DFT results

crystal; system; method; remark; result
amorphous InGaZnO_x (In/Ga/Zn molar ratio 1/1/2); "O atom (bonded to 2 In, 1 Ga and 1 Zn; to 1 In, 1 Ga and 1 Zn without the defect; 3.69 Å from the defect) at an O vacancy (charge +2; the missing O was bonded to 1 In, 1 Ga and 2 Zn; nearest metals Zn at 2.4 Å, Zn at 2.4 Å, Ga at 2.6 Å, Zn at 3.3 Å and Ga at 3.4 Å)"; LAK on r²SCAN geometries; "such values missed their lab check; a learned potential made the glass; includes a lasting rearrangement of the glass"; ¹⁷O NMR quadrupolar coupling parameter C_Q -1.95 MHz
amorphous InGaZnO_x (In/Ga/Zn molar ratio 3/1/2); "O atom (bonded to 2 In and 1 Ga; 3.56 Å from the defect) at an O vacancy (charge 0; the missing O was bonded to 4 In; nearest metals In at 1.7 Å, In at 2.1 Å, In at 2.2 Å, In at 2.4 Å and Ga at 3.4 Å)"; HSE06 on r²SCAN geometries; "such values missed their lab check; a learned potential made the glass; includes a lasting rearrangement of the glass"; ¹⁷O NMR quadrupolar coupling parameter C_Q 5.27 MHz
low-density non-crystalline InGaZnO4 (mass density 5.24 g/cm³); "O atom (bonded to 1 Ga and 3 Zn; 3.41 Å from the defect) at an O vacancy (charge +2; the missing O was bonded to 1 In, 1 Ga and 1 Zn; nearest metals In at 2.3 Å, Zn at 2.4 Å, Ga at 2.8 Å, In at 3.1 Å and Ga at 3.4 Å)"; LAK on r²SCAN geometries; "such values missed their lab check; a learned potential made the glass"; ¹⁷O NMR quadrupolar coupling parameter C_Q 1.85 MHz
amorphous InGaZnO_x (In/Ga/Zn molar ratio 2/3/1); O atom (bonded to 2 In and 2 Zn at 1.96 to 2.20 Å), non-defective cell, melt-quench realization 1; LAK on r²SCAN geometries; "such values missed their lab check; a learned potential made the glass"; ¹⁷O NMR quadrupolar coupling parameter C_Q -1.86 MHz
amorphous In-Ga-Zn oxide (In:Ga:Zn = 1:3:2); "O atom (bonded to 3 Ga; 2.90 Å from the defect) at interstitial H (charge +1; as a hydroxyl; nearest metals Ga at 2.3 Å, Zn at 2.4 Å, Ga at 3.3 Å, Zn at 3.3 Å and Zn at 3.4 Å)"; r²SCAN; "such values missed their lab check; a learned potential made the glass"; "¹⁷O NMR quadrupolar coupling parameter C_Q 5.46 MHz; asymmetry parameter of the nuclear quadrupole interaction 0.40"
amorphous indium gallium oxide with an atomic In:Ga ratio of 3:1; "O atom (bonded to 2 In and 1 Ga; 3.97 Å from the defect) at interstitial H (charge -1; as a hydroxyl; nearest metals In at 2.7 Å, In at 2.7 Å, In at 2.7 Å, In at 2.8 Å and In at 2.9 Å)"; HSE06 on r²SCAN geometries; "such values missed their lab check; a learned potential made the glass; it may ionize in a larger cell; metals trap two of the electrons, and in HSE06 such forms are almost never as stable as charge +1"; ¹⁷O NMR quadrupolar coupling parameter C_Q 6.05 MHz
amorphous indium gallium oxide with an atomic In:Ga ratio of 2:1; O atom (bonded to 3 In and 1 Ga at 1.94 to 2.42 Å), non-defective cell, melt-quench realization 2; r²SCAN; "such values missed their lab check; a learned potential made the glass"; "¹⁷O NMR quadrupolar coupling parameter C_Q -1.28 MHz; asymmetry parameter of the nuclear quadrupole interaction 0.25"
amorphous In-Ga-Zn oxide (In:Ga:Zn = 2:1:3); "O atom (bonded to 2 In and 2 Zn; 3.35 Å from the defect) at interstitial H (charge -1; as H on metal; nearest metals Ga at 1.6 Å, Ga at 2.0 Å, Zn at 2.6 Å, Zn at 3.1 Å and In at 3.3 Å)"; LAK on r²SCAN geometries; "such values missed their lab check; a learned potential made the glass; usually not the lowest form at this charge"; ¹⁷O NMR quadrupolar coupling parameter C_Q -3.18 MHz